Calculated properties

| Formula | System | Method | Remark | Result |
|---|---|---|---|---|
| the reaction HCOOH* → CHOH* + O* on Ru(0001) precovered with 5.9 Cl per nm² | 1.02 nm² cell | optB88-vdW//rev-vdW-DF2 | the same calculation in rev-vdW-DF2 missed its lab check on clean surfaces' barriers | activation barrier from the adsorbed reactant 1.12 eV; energy of the transition state less that on the clean surface, both relative to the gas 0.41 eV |
| H-elimination step cyclo[CH2CH2CH2CH2CH2CH2CHCH]* → cyclo[CH2CH2CH2CHCH2CH2CHCH]* + H* on an Rh(100) slab | - | rev-vdW-DF2 | this method missed its lab check | activation barrier from the adsorbed reactant 0.66 eV; energy of the transition state relative to the gas-phase reactant -1.20 eV |
| reaction Hf(N(CH3)2)3(NH)* → Hf(N(CH3)2)2(NH)* + N(CH3)2* on Hf/N-terminated HfN(100) | - | r2SCAN+rVV10//rev-vdW-DF2 | the same calculation in rev-vdW-DF2 missed its lab check | activation barrier from the adsorbed reactant 1.06 eV |
| elementary step MoOF4* → MoF4* + O* on Zn-covered Mo(110) with 14.3 preadsorbed Zn atoms per nm² | periodic surface cell of 1.12 square nanometres | optB88-vdW//rev-vdW-DF2 | the same calculation in rev-vdW-DF2 missed its lab check on clean surfaces' barriers; DFT didn't follow the whole path | activation barrier from the adsorbed reactant 1.65 eV; energy of the transition state relative to the gas-phase reactant 0.25 eV |
| CH3CC* → CH2CC* + H* step on Al-terminated D0₂₃-ZrAl3(110) | - | rev-vdW-DF2 | this method missed its lab check | activation barrier from the adsorbed reactant 1.10 eV |
| IrCl3* → IrCl2* + Cl* on Ir(111) precovered with 4.8 C2H5/nm² | 1.03 nm² cell | RPBE//rev-vdW-DF2 | the layer rearranges into a higher form than its reference, and a lower one may exist | activation barrier from the adsorbed reactant 0.47 eV; energy of the transition state relative to the gas-phase reactant -0.79 eV; energy of the transition state less that on the clean surface, both relative to the gas 1.83 eV |
| the reaction Al(N(CH3)2)(Me-amd)* → Al(Me-amd)* + N(CH3)2* on Al-terminated Ni2Al3(10-11) | Me-amd: N,N'-dimethylacetamidinate | r2SCAN+rVV10//rev-vdW-DF2 | the same calculation in rev-vdW-DF2 missed its lab check | activation barrier from the adsorbed reactant 0.81 eV |
| the reaction Ni(CH2CHCH2)(Cp)* → Ni(Cp)* + CH2CHCH2* on Al-terminated NiAl(100) | - | rev-vdW-DF2 | this method missed its lab check; the saddle has no imaginary mode on a rigid slab; the barrier may be too low, as DFT didn't follow the whole path | activation barrier from the adsorbed reactant 0.13 eV; energy of the transition state relative to the gas-phase reactant -3.56 eV |
| AlH(CH3)Cl(ads) → Al(CH3)Cl(ads) + H(ads) on Al/Cu-terminated θ-CuAl2(101) | - | RPBE//rev-vdW-DF2 | - | activation barrier from the adsorbed reactant 0.15 eV; energy of the transition state relative to the gas-phase reactant -0.63 eV |
| reaction HiPr-amd* → iPr-amd* + H* on Ni/Si-terminated NiSi(010) (axes b < a < c) | HiPr-amd: N,N'-diisopropylacetamidine, iPr-amd: N,N'-diisopropylacetamidinate | rev-vdW-DF2 | this method missed its lab check | activation barrier from the adsorbed reactant 1.03 eV; energy of the transition state relative to the gas-phase reactant -1.29 eV |
| reaction Cu(cyclo[CCHCHCHCH])(P(CH3)3)* → Cu(P(CH3)3)* + cyclo[CCHCHCHCH]* on Al/Cu-terminated η2-CuAl(001) (axes b < c < a) | - | optB88-vdW//rev-vdW-DF2 | the same calculation in rev-vdW-DF2 missed its lab check | activation barrier from the adsorbed reactant 0.75 eV |
| decomposition of adsorbed Al(Me-amd)(C2H5)2 to surface-bound Al(Me-amd)(C2H5) and C2H5 fragments over Al/Ru-terminated RuAl(110) | Me-amd: N,N'-dimethylacetamidinate | optB88-vdW//rev-vdW-DF2 | the same calculation in rev-vdW-DF2 missed its lab check | activation barrier from the adsorbed reactant 0.42 eV; energy of the transition state relative to the gas-phase reactant -1.89 eV |
| reaction Ti(CH3NCH2)(N(CH3)2)* → Ti(N(CH3)2)* + CH3NCH2* on Al-terminated Al3Ti(110) precovered with 8.6 C per nm² | periodic surface cell of 1.4 square nanometres | r2SCAN+rVV10//rev-vdW-DF2 | the same calculation in rev-vdW-DF2 missed its lab check on clean surfaces' barriers; the surface itself rearranges; the layer rearranges into a higher form than its reference, and a lower one may exist; the layer has a lower arrangement that the search missed; the barrier may be too high, as the path starts above the reactants' lowest state; may include a further rebuilding of the surface | activation barrier from the adsorbed reactant 1.76 eV |
| reaction Co(acac)3* → Co(acac)2* + acac* on Si-terminated CoSi2(111) precovered with 6.1 H per nm² | 1.49 nm² cell, acac: acetylacetonate | r2SCAN+rVV10//rev-vdW-DF2 | the same calculation in rev-vdW-DF2 missed its lab check on clean surfaces' barriers; DFT didn't follow the whole path | activation barrier from the adsorbed reactant 1.18 eV; energy of the transition state relative to the gas-phase reactant 0.18 eV |